ωB97X-D3(BJ) predicts that the gas-phase abstraction Ta((CH3)3CN)(N(CH3)2)3 + CH3 → Ta(CH3C(CH2)(CH3)N)(N(CH3)2)3 + CH4 has a ΔS of reaction at 1 bar and 298 K of 11.2 J/(mol K) and a reaction zero-point energy change ΔE$_{ZPE}$ of 1.1 kJ/mol.
r²SCAN predicts that an O atom (bonded to 2 In and 1 Ga; 3.29 Å from the defect) at an O vacancy (charge 0; the missing O was bonded to 3 In; nearest metals In at 1.7 Å, In at 2.0 Å, In at 2.2 Å, In at 3.2 Å and In at 3.3 Å) in amorphous In-Ga oxide (In:Ga = 2:1) (remark: not checked against measurements; a learned potential made the glass; with the core hole its sign may differ) has an initial-state oxygen 1s core-electron binding energy minus its mean value in the film without defects of -0.23 eV and an initial-state chemical shift of the O 1s XPS binding energy from the same atom's defect-free value of -0.25 eV.
r²SCAN predicts that the hafnium–oxygen complex ($\mathrm{Hf_{Al}}$–$\mathrm{O_{N}}$) in 2H-aluminum nitride (in the q = -2 charge state) (remark: such values missed their lab check, which had only other elements) has an initial-state ΔE$_B$(Al 2p), defective minus perfect crystal, for a single atom 2.0 Å from the defect centre (lower signed value of 2 site types there) of -1.07 eV, an initial-state Al 2p core-level shift (CLS, binding-energy scale) from pristine bulk for one atom in the shell 2.0 Å from the defect center, higher in value of the shell's 2 site classes of -0.94 eV, an initial-state Al 2p BE shift vs. pristine bulk (one atom, 2.5 Å from defect center) of -1.27 eV, an initial-state Al 2p BE shift vs. pristine bulk (one atom, 2.9 Å from defect center) of -0.76 eV, an initial-state Al 2p core-level binding energy shift relative to the pristine crystal, averaged over 2 atoms at 3.1 Å from the defect center (lower value of 2 inequivalent site types at that distance) of -0.93 eV and an initial-state Al 2p core-level shift (CLS, binding-energy scale) from pristine bulk for one atom in the shell 3.1 Å from the defect center, higher in value of the shell's 2 site classes of -0.70 eV.
RPBE//rev-vdW-DF2 predicts that the reaction SiH2I2* → SiH2I* + I* on Ru/Si-terminated CsCl-type RuSi(110) precovered with 14.4 Si per nm² (0.97 nm² cell) (remark: the reactant is unbound in this method, so this means little) has a forward activation barrier from the adsorbed reactant of 0.88 eV.
optB88-vdW on rev-vdW-DF2 geometries predicts that an ordered monolayer of the alcohol C12H26O (R-OH → RO* + ½ H2, R = dodecyl) on bare Rh(111) (5.36 molecules per nm², 1 per cell) (remark: this kind of calculation missed its lab check; such changes were mostly too negative; noisy by about 0.05 eV) has a ΔΦ of -1.62 eV.
DD-PBE0 on HSE06 geometries predicts that the fluorine–lanthanum complex ($\mathrm{F_{O}}$–$\mathrm{La_{Zr}}$) in zircon (ZrSiO$_4$) (charge +1, spin 1/2, about C1 symmetry, nucleus: Zr with 8 O at 2.05 to 2.31 Å, 2.11 Å from the atom with the most spin) (remark: the defect's images may have set the spin's place; the isotropic part is numerically unsure by about 3 MHz; the isotropic part lacks core polarization) has a ⁹¹Zr Fermi contact term A$_{iso}$ of 11.2 MHz.
r2SCAN with a full core hole gives the O atom (of those within 4 Å) whose 1s level changes most at an O vacancy (charge 0) in a-InGaZnO (In:Ga:Zn = 5:1:6) (remark: such values missed their lab check; a learned potential made the glass; some sites may ionize in a larger cell; some sites include a lasting rearrangement of the glass) a site-averaged oxygen K-edge X-ray absorption onset for the 5 atoms bound to 1 indium and 3 zinc (taken at 0.25 Mb after 1 eV broadening and calibration to the experimental peak of ZnO) of 531.69 eV, a spectral center of mass of the oxygen K-edge XAS within 528–548 eV, after 1 eV broadening and alignment to the measured ZnO peak, mean over 26 sites of 538.38 eV, a min E$_{centroid}$ across 26 sites for O K-edge XAS (528–548 eV, 1 eV broadening, calibrated on the measured ZnO peak) of 537.83 eV, a highest of 26 site-resolved oxygen K-edge absorption centroids (taken from 528 to 548 eV, spectra broadened by 1 eV and calibrated to the experimental ZnO peak) of 538.81 eV, a dispersion (1 s.d.) of oxygen K-edge X-ray absorption centroids across 26 sites of 0.23 eV and a mean O K-edge absorption centroid energy of the 3 O atoms bonded to 1 Ga and 3 Zn (window 528–548 eV, broadening 1 eV, energy scale calibrated to the measured peak of ZnO) of 538.55 eV.
HSE06 on r2SCAN geometries gives Ni_In at the P core of the 30° Shockley partial dislocation in indium phosphide (F$\bar{4}$3m) (Burgers vector 1/6⟨112⟩, line along ⟨110⟩, glide plane (111), core structure: glide set, with its core atoms paired along the line, one defect per 16.7 Å of line) (remark: not checked against measurements) a lowest-formation-energy charge state in the dislocation core, E$_F$ at midgap of -1 e, a ground-state charge of the defect in bulk material away from the dislocation, E$_F$ at the middle of the band gap of -1 e and a charge transition level ε(0/-1) in the bulk, relative to the VBM of 0.23 eV.
HSE06 gives the calcium–titanium complex ($\mathrm{Ca_{Ga}}$–$\mathrm{Ti_{Ga}}$) in monoclinic gallium oxide (charge +1, spin 1/2, on the Ga site with 6 O at a mean 2.00 Å and the Ga site with 6 O at a mean 2.00 Å, about C1 symmetry, nucleus: O with 3 Ga at 1.84 to 1.97 Å, 2.79 Å from the atom with the most spin) a spin-up minus spin-down p occupation in the atom's PAW sphere of 0.056 electrons.
r2SCAN+rVV10 on rescaled rev-vdW-DF2 geometries gives subsurface interstitial P under the Si-terminated C49-TiSi2(021) surface (axes a < c < b, 1.2 P atoms/nm², most stable site 2.37 to 4.73 Å deep) (remark: the same calculation in rev-vdW-DF2 missed its lab check on pure metals; the real surface would probably be partly covered by its own adatoms; metastable, as a structure with a displaced host atom lies over 1 eV lower) a formation energy of absorbed P from gas-phase PH$_3$ with 3/2 H$_2$(g) as by-product (negative means exothermic) of 4.75 eV and an energy referenced to phosphorus adsorbed on the surface of 6.01 eV.
LAK on r2SCAN geometries predicts that an O atom (bonded to 4 In; 2.77 Å from the defect) at an O vacancy (charge 0; the missing O was bonded to 4 In; nearest metals In at 1.8 Å, In at 2.0 Å, In at 2.4 Å, In at 2.6 Å and In at 3.3 Å) in amorphous In-Ga oxide (In:Ga = 3:1) (remark: such values missed their lab check; a learned potential made the glass; it may ionize in a larger cell) has a ¹⁷O C_Q of 2.94 MHz.
RPBE//rev-vdW-DF2 predicts that Al/Ru-terminated RuAl(110) with adsorbed CHC(O)CHCC (remark: the same calculation in rev-vdW-DF2 missed its lab check) has a formation energy referenced to gas-phase CH$_4$, H$_2$O and H$_2$ of 8.10 eV.
r2SCAN+rVV10 with HSE06 band edges gives an interstitial iron atom in paraguanajuatite (bismuth selenide) (remark: a lower state may be missing; a further charge may be stable; this method missed its lab check) a most positive stable charge state of 3 e and a lowest thermodynamically stable charge state of 1 e.
PBEsol ΔSCF on r2SCAN+rVV10 geometries predicts that a surface O atom (bonded to H and Si, and to Al of the adsorbate; donating an H bond to N; 0.1 Å below the adsorbate-free surface's top heavy atom) beside intact adsorbed AlMe3 on (0001) face of beta-Si$_3$N$_4$ bearing 6.0 OH and 6.0 NH species per square nanometre (adsorption density 0.67 nm⁻²) (remark: its lab check passed, but had no case like this; the surface is metastable, as it has a lower form) has an O 1s binding energy (referenced to the vacuum level of the adsorbate-free surface, calibrated to one measured line) of 538.37 eV.
r²SCAN predicts that an In atom (bonded to 5 O; to 4 O without the defect; 3.86 Å from the defect) at an O vacancy holding one H (charge +1; as H on metal; the missing O was bonded to 3 In; nearest metals In at 1.9 Å, In at 2.1 Å, In at 2.3 Å, In at 3.1 Å and Ga at 3.3 Å) in a-InGaZnO (In:Ga:Zn = 2:1:1) (remark: such values missed their lab check, which had only other elements; a learned potential made the glass) has a ¹¹⁵In NQCC (C_Q) of 139 MHz and an asymmetry η$_Q$ of the quadrupole coupling tensor of 0.56.
HSE06//r2SCAN+rVV10 gives initially bare tetragonal SrTiO3(001), SrO-ended, after replacing 5.0 O per nm² by 2 Cl each (1.21 nm² cell) (remark: a rebuilt layer, which a real surface needn't reach) a surface-modification-induced change in vacuum level relative to the electrostatic potential at the slab center of 3.49 eV.
r2SCAN with semicore states gives an O atom (bonded to 2 In and 2 Ga at 1.88 to 2.32 Å) in amorphous indium-gallium oxide (1:5 In:Ga) (pristine, quenched model 8) (remark: such values missed their lab check; a learned potential made the glass) a ¹⁷O C_Q of 1.86 MHz.
PBEsol ΔSCF on r2SCAN+rVV10 geometries predicts that a surface Hf atom (bonded to 5 O and H, and to 2 C of the adsorbate; 0.8 Å below the adsorbate-free surface's top heavy atom) beside intact adsorbed ZnEt2 on clean monoclinic HfO$_2$(001) slab (adsorption density 0.95 nm⁻²) (remark: its lab check passed, but had no case like this; the surface is metastable, as it has a lower form; its calibration, in a metal, may not carry over; less sure for a transition metal in a compound) has a Hf 4f7/2 binding energy (referenced to the vacuum level of the adsorbate-free surface, calibrated to one measured line) of 21.86 eV.
ωB97X-D3(BJ) predicts that the transition state of the gas-phase silylation Ir(acac)(cod) + SiH2Cl2 → Ir(SiHCl2)(cod) + Hacac (singlet path, step 1 of 2; Hacac: acetylacetone (enol), acac: acetylacetonate, cod: 1,5-cyclooctadiene) has a length of the Ir–O bond that is cleaved in the reaction of 2.05 Å, a MBO of the Ir–O bond that breaks in the reaction of 0.84, a length of the H–Si bond that is cleaved in the reaction of 1.49 Å, a MBO of the H–Si bond that breaks in the reaction of 0.82, an Ir–Si separation for the bond created by the reaction of 2.83 Å and a MBO of the Ir–Si bond that forms in the reaction of 0.27.
TASK predicts that an As vacancy with added H near the interface of Al2O3 on Ga-terminated GaAs(001) (1.7 Å into the GaAs from interface 1, the upper cation-terminated (001) face of GaAs against Al2O3) (remark: one site in one model; shallow levels aren't counted; the passivant doesn't stay bonded at the defect; includes a wider rearrangement of the stack; its depth differs with its charge) has a q(E$_F$ = E$_{VBM}$), GaAs of 2 e and an equilibrium charge state with E$_F$ at the conduction band edge of GaAs of -2 e.
r²SCAN predicts that BeO (P63mc) (wurtzite structure, in tension along [10-10], other stresses relaxed) has a volumetric strain at a tensile strain of 13.2% of 9.2 %, a volumetric strain at a tensile strain of 14.1% of 10.0 %, a volumetric strain at a tensile strain of 14.6% of 10.5 %, a volumetric strain at a tensile strain of 14.8% of 10.8 % and a volumetric strain at a tensile strain of 15% of 11.1 %.
ωB97M-V//r2SCAN+rVV10 gives the ligand transfer F* + Zn(CH3)2 → CH3* + ZnF(CH3), which hands CH3 to a top Al atom (originally bonded to 2 O and 2 F) on fluorinated α-Al2O3(0001), with 10.2 F per nm² (1.37 nm² cell) (remark: not checked against measurements; the starting site has a lower form) an adsorption energy before reaction (negative if bound) of -0.64 eV, a reaction energy at infinite separation of both reactants and products of 0.53 eV, an energy of the adsorbed products relative to the separated reactants, before desorption of -0.62 eV and a desorption energy (E$_{des}$) of the gas-phase product of 1.15 eV.
r2SCAN on HSE06 geometries predicts that Cl on O's site next to Ta on Zr's site in monoclinic ZrO2 (P21/c) (charge -1, spin 1/2, on the O site with 3 Zr at a mean 2.09 Å, about C1 symmetry, nucleus: O with 3 Zr at 2.08 to 2.27 Å and 1 Ta at 2.16 Å, 2.16 Å from the atom with the most spin) (remark: this charge is never the stable one; in a test radical the isotropic part was over 25% off the all-electron value) has a ¹⁷O hyperfine coupling (A$_{xx}$ + A$_{yy}$ + A$_{zz}$)/3 of -3.06 MHz and a ¹⁷O anisotropic HFCC A$_{aniso}$ (A∥ = A$_{iso}$ + 2A_aniso) of -3.77 MHz.
r²SCAN predicts that the nitrogen–vacancy complex ($\mathrm{N_{B}}$–$\mathrm{V_{B}}$) in hexagonal boron nitride (at the measured lattice, charge +2, C2v symmetry, atom: the other of the defect's two N, with 1 N and 2 B as neighbours) (remark: the defect's name may not fit its relaxed structure) has an Einstein wavenumber ν̃_E in the stiffest direction with the remaining atoms held fixed of 1033 1/cm, a ν̃_E (intermediate-stiffness axis, all other atoms fixed) of 968 1/cm and a lowest principal Einstein frequency of the atom with the rest of the lattice held fixed of 420 1/cm.
HSE06 on r2SCAN geometries predicts that a Ga atom (bonded to 5 O; to 6 O without the defect; 3.64 Å from the defect) at an O vacancy holding one H (charge -1; as H on metal; the missing O was bonded to 1 Ga and 3 Zn; nearest metals Zn at 1.6 Å, Zn at 1.8 Å, Ga at 1.9 Å, Zn at 2.0 Å and In at 3.4 Å) in amorphous-phase InGaZnO$_4$ (remark: such values missed their lab check; a learned potential made the glass; metals trap two of the electrons, and in HSE06 such forms are almost never as stable as charge +1) has a NQCC C_Q for Ga-71 of 15.6 MHz.
PBEsol (partly with r2SCAN force constants) + T-matrix and Boltzmann transport predicts that an interstitial platinum atom in 3C-silicon carbide (F$\bar{4}$3m) (+2 charge state, 1 × 10²⁰ defects per cm³, at 300 K within the relaxation time approximation, excluding scattering by free carriers) (remark: the same calculation in r2SCAN missed its lab check on dopants that give free carriers; the defect's scattering is probably a little low; may not be converged in the phonon mesh; from a small supercell, whose images affect the defect strongly) has a frequency below which phonons contribute 50% of κ$_L$ of 5.3 THz and a MFP at the 50% point of the phonon thermal conductivity accumulation function of 82 nm.
r²SCAN gives germanium-site vanadium in rutile germanium dioxide (P4$_2$/mnm) (ground-state configuration in each charge state) (remark: the supercell may bias an open shell's anisotropy; not checked against measurements) a dE_f/dε_∥ ((001) biaxial strain, tension positive, charge state -1, E$_F$ = E$_{VBM}$) of -55 meV/% and a slope of defect formation energy vs. tensile strain, uniaxial stress along [100], charge -1, Fermi level at the valence band edge of -15 meV/%.
HISS + transition-state theory with a kT/h prefactor gives the •Ge≡Ge3 defect near the GeO$_2$/Ge(001) interface (0.9 Å into the Ge from interface 1, total charge 0, reaction: Ge-Cl + H2O → Ge-OH + HCl) (remark: one path at one site in one model; the products have a lower arrangement; not checked against measurements) a decadic logarithm of the ZPVE-corrected rate constant of the reverse reaction in s⁻¹ at 125 °C of 9.8 and a decadic logarithm of the ZPVE-corrected rate constant of the reverse reaction in s⁻¹ at 400 °C of 11.3.
HSE06 on r2SCAN geometries gives an O atom (bonded to 1 In, 1 Ga and 2 Zn; 3.73 Å from the defect) (the higher in coupling of 2 such) at an O vacancy (charge +2; the missing O was bonded to 2 In and 1 Zn; nearest metals In at 1.7 Å, In at 2.4 Å, Zn at 2.8 Å, Ga at 3.1 Å and Zn at 3.5 Å) in a-InGaZnO (In:Ga:Zn = 2:1:2) (remark: such values missed their lab check; a learned potential made the glass) a ¹⁷O C_Q of 2.74 MHz.
optB88-vdW on rev-vdW-DF2 geometries predicts that an ordered monolayer of the carboxylic acid C13H23F3O2 (R-COOH → RCOO* + ½ H2, R = 12,12,12-trifluorododecyl) on clean W(110) (areal density 4.72 nm⁻², 1-molecule supercell) (remark: not checked against measurements; noisy by about 0.05 eV) has a work function of the bare surface of 5.07 eV.
r²SCAN predicts that a single H trapped at an O vacancy in amorphous Sn–Zn–O with an Sn:Zn cation ratio of 2:1 (site-averaged) (remark: a learned potential made the glass; not checked against measurements; the RPA puts such levels lower in energy; some of its traps are shallow in r2SCAN, and may ionise in a larger cell; at some sites another trap is over 1 eV lower) has an E$_{CBM}$ - E(+1/-1) of -0.96 eV and a (+1/-1) charge transition level below the conduction band minimum, after any downhill hop in each charge state of -1.17 eV.
harmonic transition-state theory on RPBE//rev-vdW-DF2 predicts that the elementary step SiH$_3$CH$_3$* → SiH$_2$CH$_3$* + H* on CoSi$_2$(111) (Si termination) with CH$_2$CHCH$_2$ pre-adsorbed at 6.3 per nm² (1.12 nm² of surface per periodic cell) (remark: the surface itself rearranges; the layer rearranges into a higher form than its reference, and a lower one may exist; the search may have missed a lower arrangement of the layer; no saddle was found on the path) has a log10 k$_b$ (s⁻¹ per site, unit coverages) at 300 °C of 0.5.